Calculated properties

PBE0-D3(BJ) on r2SCAN+rVV10 geometries predicts that one CO2 molecule in a-GeS2 (remark: not checked against measurements; a learned potential made the glass; in some cells a structure isn't fully relaxed, or the barrier is only a lower bound for its path) has a median migration energy E_m of 5 model cells (deepest site to the peak of the lowest-barrier path across the glass) of 0.65 eV. RPBE on rescaled r2SCAN geometries gives cleavage along a (100) plane doped with Ti at Mo sites in cubic molybdenum (Im-3m, No. 229) (Ti areal density 2.52 nm⁻², i.e. 1 per 4 in-plane primitive cells, uncharged cell, interlayer spacing 1.58 Å at the cut) (remark: not checked against measurements; may be of another magnetic state) a relaxed work of separation W_sep (both surfaces combined) of 5.93 J m-2. PBEsol + harmonic transition-state theory on rescaled r2SCAN geometries and vibrations predicts that Br hopping between interstitial positions in cubic cobalt monosilicide (P2_13, No. 198) (pathway passes through substitutional Br on the Co site, with the Co atom kicked out) (remark: not checked against measurements; the small cell strains the interstitial, raising its energy; the small cell strains the saddle, raising its energy; one saddle of the network is mostly a move of host atoms, with an assumed prefactor; an unconverged hop may be higher; most of the impurity would be trapped at vacancies, so a measured diffusivity would be lower) has a log10 diffusivity (m²/s, T = 100 °C) of -20.6, a log10 diffusivity (m²/s, T = 400 °C) of -14.7, a log10 diffusivity (m²/s, T = 800 °C) of -12.0, a diffusion E_a (local Arrhenius slope, 400 °C) of 0.97 eV and a base-10 logarithm of the Arrhenius prefactor for diffusion in m²/s at 400 °C of -7.4. r2SCAN+rVV10 gives the reaction Si-C + CH3OH → Si-OCH3 + H-C of one molecule with one Si-C bond in CH2-bridged OSG (SiCOH) with CH2 at 25% of the bridging sites (modeled as Si32C16O48H32) (pre-reaction complex at one 1.86 Å Si–C bond chosen for a low-energy transition state, attacked Si bonded to 3 O and 1 C, leaving C bonded to 2 H and 2 Si at 110°, 110° and 112° to that bond) (remark: the glass is a bond-switching model) a net Bader charge of the silicon atom under attack of 3.14 e, an atoms-in-molecules (AIM) net charge of the leaving carbon of -1.52 e, a partial charge (Bader) on the molecule's O of -1.20 e and a net Bader charge on the transferring H of 0.63 e. rev-vdW-DF2 predicts that the atomic S adsorbate on the Rh(100) slab (1.7 S atoms per nm², energetically preferred site) has a largest host-lattice atomic displacement u_max of 0.06 Å and a lattice distortion energy of the host of 0.08 eV. r2SCAN on r2SCAN+rVV10 geometries gives MoSe2 (2H polytype, P63/mmc) containing 6.7×10²⁰ Ge atoms per cm³ on 2.08% of its Se lattice sites (layered bulk, neutral dopants in a periodic supercell, undoped r2SCAN+rVV10 lattice parameters, without SOC) (remark: not checked against measurements; the valence band edge is ill-defined) a computed mean energy of the in-gap dopant band (VBM = 0) of 0.44 eV, a computed E_bottom(in-gap impurity band) − E_V of 0.38 eV, a computed in-gap impurity band top (VBM = 0) of 0.56 eV, a fractional occupation of the impurity band in the band gap of 0.0 %, a Ge character of the in-gap impurity band of 27 % and a contribution from the neighbours of Ge to the impurity band in the band gap of 26 %. DD-PBE0 on HSE06 geometries gives interstitial Rh in 4H-SiC (P63mc) (4H polytype, charge +1, spin 1, about C3v symmetry, nucleus: Si with 4 C at 1.86 to 1.95 Å and 1 Rh at 2.57 Å, 2.57 Å from the atom with the most spin, mean of 3 alike) (remark: the ground state is unsure) a Voronoi spin population of the atom of 0.010 electrons. r2SCAN+rVV10 on r2SCAN geometries gives an extra Co atom in amorphous SiO2 with one OH group to six Si (charge +3, Fermi level at mid-gap, mean over cells' lowest sites) (remark: not checked against measurements; the glass is a bond-switching model; charge or spin leaves the guest in some cells) an incorporation energy with respect to bulk Co of 7.41 eV and an E_sol (ref. free Co atom) of 2.52 eV. ωB97M-V/C-PCM//B3LYP-D4 gives Ge–O bond cleavage in Ge(OH)F2-OSiH3 (a cluster model of SiGe oxide) by aqueous OH⁻ (associative pathway, 3 additional explicit waters, etchant concentration 1 mol/L) (remark: this method missed its lab check) a largest free energy barrier at 25 °C measured from the reactants or any preceding minimum of 57.6 kJ mol⁻¹ and a log10(k_Eyring/s⁻¹) per bond at 25 °C with 1 mol/L etchant of 2.7. HSE gives the complex formed by a Ga vacancy and Ti substituting for Ga in monoclinic gallia (charge +1, spin 1/2, on the Ga site with 4 O at a mean 1.84 Å and the Ga site with 4 O at a mean 1.84 Å, about C2 symmetry, nucleus: O with 4 Ga at 1.88 to 2.09 Å, 2.79 Å from the atom with the most spin, mean of 2 alike) (remark: the ground state is unsure; may be spin-contaminated) a ¹⁷O HFC principal value A_ii (lowest in magnitude) of 0.88 MHz, a ¹⁷O principal hyperfine coupling constant (middle by magnitude) of 0.93 MHz, a ¹⁷O principal hyperfine coupling constant (largest in magnitude) of -10.5 MHz and a core-polarisation term of the isotropic ¹⁷O HFCC of 2.91 MHz. LC-ωPBE-D3(BJ)/SMD//B3LYP-D4 predicts that Si(OH)3–GeH3 + H2O (aqueous Si–Ge cleavage assisted by H3PO4, SiGe cluster model) (associative pathway, 3 additional explicit waters, etchant concentration 1 mol/L) (remark: this method missed its lab check; the change with temperature is unreliable; ωB97M-V's barriers for Ge and SiGe are far above those from measured etch rates) has a log10(k_Eyring/s⁻¹) per bond at 80 °C with 1 mol/L etchant of -4.0 and a log10(k_Eyring/s⁻¹) per bond at 160 °C with 1 mol/L etchant of -2.9. G0W0@ωB97X-D3(BJ)//ωB97X-D3(BJ) predicts that gaseous SnFBr2 (name: dibromofluorotin) (remark: not checked against measurements) has an ionisation energy of occupied level 13, counted from the highest, degenerate levels grouped of 17.3 eV, an ionisation energy of occupied level 14, counted from the highest, degenerate levels grouped of 24.4 eV, an ionisation energy of occupied level 15, counted from the highest, degenerate levels grouped of 24.7 eV and an ionisation energy of occupied level 16, counted from the highest, degenerate levels grouped of 35.3 eV. LAK on r2SCAN geometries gives a Zn atom (bonded to 4 O; 2.70 Å from the defect) at interstitial H (charge -1; as H on metal; nearest metals Ga at 1.6 Å, In at 2.3 Å, Zn at 2.7 Å, In at 2.8 Å and In at 3.3 Å) in amorphous indium gallium zinc oxide with an atomic ratio of In:Ga:Zn = 3:2:1 (remark: such values missed their lab check; a learned potential made the glass; usually not the lowest form at this charge) an electric quadrupole interaction constant C_Q(⁶⁷Zn) of 26.5 MHz. r²SCAN predicts that a Ga atom (with a share of the trapped electrons; neighbours O at 1.88, 1.89 and 1.90 Å; nearest metal Ga at 2.51 Å; 2.52 Å from the defect) at interstitial H (charge -1; as a hydroxyl; nearest metals Zn at 2.5 Å, Ga at 2.5 Å, Ga at 2.5 Å, Ga at 2.6 Å and Ga at 2.8 Å) in amorphous Ga-Zn oxide (Ga:Zn = 5:1) (remark: a learned potential made the glass; metals trap two of the electrons; includes a lasting rearrangement of the glass) has a Δn_s in the atomic sphere relative to the same atom without the defect of 0.08. PBEsol ΔSCF on HSE06 geometries gives a Hf atom (bonded to 6 O at 1.97 to 2.40 Å; 3.1 Å from the defect's centre; 1.3 Å into the orthorhombic Hf0.5Zr0.5O2 from the interface) at an O vacancy with added N (charge +5; 1.4 Å into the amorphous SiO2 from the interface) in a stack of Hf0.5Zr0.5O2 (orthorhombic, (100) orientation) on SiO2 (amorphous) (remark: atoms' shifts narrowly missed their lab check; one small model of the interface; the alloy is an ordered stand-in; includes a wider rearrangement of the stack; atoms move off their sites; a final state kept from drawing electrons into an empty level; the frozen core made Hf's shifts 21% too large in test molecules) a change in the same atom's Hf 4f binding energy on introducing the defect of 0.99 eV, an initial-state contribution to the Hf 4f core-level shift relative to the same atom without the defect of 1.03 eV and a screening part of the defect-induced Hf 4f core-level shift (same atom, with vs. without the defect) of -0.04 eV. r2SCAN on HSE06 geometries predicts that Au on Ge's site in diamond-cubic Ge (Fd-3m) (at the measured lattice, charge 0, spin 1/2, about Cs symmetry, nucleus: Ge with 4 Ge at 2.45 Å, 4.0 Å from the atom with the most spin, mean of 2 alike) (remark: sensitive to the k-mesh; rough, as it's sensitive to the k-mesh; the isotropic part lacks core polarization) has an isotropic ⁷³Ge hyperfine constant of -7.97 MHz and a b(⁷³Ge) (hyperfine tensor with A∥ = a + 2b) of -2.18 MHz. rev-vdW-DF2 with HSE06 band edges predicts that the Cu interstitial in rhombohedral lanthanum aluminum oxide (using elemental reference phases for the atomic chemical potentials) (remark: a lower state may be missing; not checked against measurements) has a midgap formation energy of 5.48 eV and a defect charge state q (E_F at midgap) of 1 e. HSE predicts that interstitial N in HfZrO4 (P21) (an ordered alloy, with the pure elements as reservoirs) (remark: a lower state may be missing; not checked against measurements) has a defect charge state q (E_F at midgap) of -1 e. HSE gives the complex formed by Ti substituting for Mg and N substituting for O in cubic magnesia (Fm-3m, No. 225) (charge -1, spin 1, about C2 symmetry, nucleus: Ti with 1 N at 2.08 Å and 5 O at 2.19 to 2.20 Å, part of the defect and with the most spin) (remark: transition-metal guests' couplings missed their lab check; much of the isotropic part may be the PAW potential's error; the orbital term is left out, and may be large) an isotropic hyperfine parameter a for ⁴⁷Ti of 38.5 MHz. HSE06 on r2SCAN geometries predicts that an In atom (bonded to 6 O; 3.74 Å from the defect) at an O vacancy holding one H (charge -1; as H on metal; the missing O was bonded to 4 In; nearest metals In at 1.5 Å, In at 2.1 Å, In at 2.2 Å, In at 2.5 Å and Zn at 3.7 Å) in amorphous indium gallium zinc oxide with an atomic ratio of In:Ga:Zn = 5:1:6 (remark: such values missed their lab check, which had only other elements; a learned potential made the glass; it may ionize in a larger cell; metals trap two of the electrons, and in HSE06 such forms are almost never as stable as charge +1) has a ¹¹⁵In nuclear quadrupole coupling constant (C_Q) of 270 MHz. r²SCAN gives an unsupported (112) film with a thickness of 1.75 nm, made of tetragonal niobium monophosphide (I4_1md, No. 109) (thickness: 16 atomic layers, surfaces: nonequivalent, top termination: Nb) (remark: not checked against measurements; magnetic here, unlike the bulk, perhaps spuriously) an energy per atom relative to the bulk crystal at 0 K of 0.247 eV atom⁻¹ and an excess energy normalized by the nominal surface area at 0 K of 2.16 J m-2. harmonic transition-state theory on rev-vdW-DF2 gives the loss of one Cl atom from adsorbed RuCl(CO)2 to the Al/Ru-terminated RuAl(110) surface, leaving Ru(CO)2* and Cl* (remark: this method missed its lab check on barriers) a decadic logarithm of the forward rate coefficient in s⁻¹ at 200 °C of 8.2, a decadic logarithm of the forward rate coefficient in s⁻¹ at 300 °C of 8.9, a decadic logarithm of the forward rate coefficient in s⁻¹ at 400 °C of 9.4 and a log10 of the reverse reaction rate per site in s⁻¹ at unit coverages and 300 °C of 9.2. HSE predicts that C substituting for O in hexagonal lanthanum(III) oxide (spin state with total moment 1 μB for defect charge +3 and 2 μB for defect charge +2, metastable form of the defect at charge +3) (remark: one charge is never the lowest (negative U); such values missed their lab check) has an emission linewidth at 0 K for electron capture by the +3 charge state of 0.48 eV. GGA-PBEsol predicts that a-Ru36Ta24N40 (rapidly cooled from the liquid state) (remark: its elements have begun to separate, so it may depend on the cell's size; a learned potential made the glass) has a shortest Ta–Ta nearest-neighbor distance of 2.88 Å, a minimum Ta–Ru interatomic distance of 2.39 Å, a minimum Ta–N interatomic distance of 1.92 Å, a shortest Ru–Ru nearest-neighbor distance of 2.33 Å, a minimum Ru–N interatomic distance of 1.86 Å and a shortest N–N nearest-neighbor distance of 2.47 Å.